Ir₂ScY (#123) by DFT (r2SCAN) -> elastic constant C11 230 GPa, elastic constant C12 91.4 GPa, elastic constant C13 138 GPa, elastic constant C33 225 GPa, elastic constant C44 68.1 GPa, elastic constant C66 64.7 GPa
Cd₃CaI₈ (#166) by r2SCAN+rVV10 -> Cd 4d PDOS per atom integrated over occupied states 10, barycentre of the filled part of the Cd 4d band referenced to the valence band edge Ev -7.63 eV, I 5p PDOS per atom integrated over occupied states 5.6, barycentre of the filled part of the I 5p band referenced to the valence band edge Ev -1.33 eV
SnAl₂Mg₅ (#140) by DFT (r2SCAN) -> ρλ figure of merit along the worst transport axis 16.3 ×10⁻¹⁶ Ω m²
SnCu₆O₈ (#225) by r2SCAN+U -> average volume per atom 12.8 Å³/atom
indium(III) telluride (#164) by r2SCAN+rVV10 -> Fermi-level DOS projected onto In 5s orbitals (per eV per In atom) 0.069, Fermi-level DOS projected onto In 5p orbitals (per eV per In atom) 0.050, Fermi-level DOS projected onto Te 5s orbitals (per eV per Te atom) 0.009, Fermi-level DOS projected onto Te 5p orbitals (per eV per Te atom) 0.52
Zr3NiIrAuZn3 (P-6) by DFT (r2SCAN) -> Fermi-level DOS projected onto Zr 4d orbitals (per eV per Zr atom) 0.80, Fermi-level DOS projected onto Ni 3d orbitals (per eV per Ni atom) 0.38, Fermi-level DOS projected onto Ir 5d orbitals (per eV per Ir atom) 0.21, Fermi-level DOS projected onto Au 5d orbitals (per eV per Au atom) 0.062, Fermi-level DOS projected onto Zn 3d orbitals (per eV per Zn atom) 0.008
Na3NbOF6 (P212121) by DFT (r2SCAN) -> average Na Bader charge 0.91 e, average Nb Bader charge 2.99 e, average O Bader charge -1.07 e, average F Bader charge -0.78 e
CuFeY₂C (#123) by DFT (r2SCAN) -> incompressibility 99 GPa
IrCoTaMg (#216) by DFT (r2SCAN) -> maximum spin moment within an atomic sphere 1.51 Bohr magnetons
YTiP2 (R-3m) by DFT (r2SCAN) -> Fermi-level DOS projected onto Y 4d orbitals (per eV per Y atom) 0.29, Fermi-level DOS projected onto Ti 3d orbitals (per eV per Ti atom) 1.32, Fermi-level DOS projected onto P 3p orbitals (per eV per P atom) 0.12
Ti₂CrF₉ (#5) by hybrid DFT (HSE06) -> maximum absolute local magnetic moment on Cr (atomic-sphere integration) 2.40 Bohr magnetons, maximum absolute local magnetic moment on Ti (atomic-sphere integration) 0.71 Bohr magnetons
UKGeO₅ (#15) by r2SCAN+U -> electron effective mass 3.50 m_e